Computed values

hexagonal lanthanum yttrium oxide (LaYO₃) [P-6m2, hexagonal], As_O defect, 1 out of 18; DFT-LDA; total spin moment per cell 1 μB; largest atomic spin magnetic moment 0.321 μB
cubic Fr₂SiCl₆ [Fm-3m, cubic], S_Cl defect, 1 out of 24; r2SCAN+D3(BJ); total spin moment per cell 1 μB; largest atomic spin magnetic moment 0.533 μB
BaSrTl2I6 [R3], neutral I vacancy (site 1 of 2), 30-atom cell; DFT (PBEsol); total spin moment per cell 1 μB; largest atomic spin magnetic moment 0.151 μB
tetragonal RbCl₂ [I4/mmm, tetragonal], S_Cl defect (6-fold site), 1 out of 20; r2SCAN+rVV10; total spin moment per cell 1 μB; largest atomic spin magnetic moment 0.452 μB
tetragonal Ag₆GeSO₈ [I4₁/amd, tetragonal], Te_Ag defect (5-fold site), 1 out of 12; EV93; total spin moment per cell 1 μB; largest atomic spin magnetic moment 0.255 μB
tetragonal CrPtPd₆ [P4/mmm, tetragonal], neutral v_Pd defect (site 1 of 2), supercell of 32 atoms; DFT (PBEsol) (remark: doubtful); total spin moment per cell 8.12 μB
delafossite CuGaO2 [R-3m], Re substituting for Ga, 14.3% Re; DFT (PBEsol) (remark: doubtful); total spin moment per cell 2.075 μB
rock salt yttrium nitride, Ru_Y defect, 1 out of 16; BEEF-vdW; total spin moment per cell 1 μB; largest atomic spin magnetic moment 0.568 μB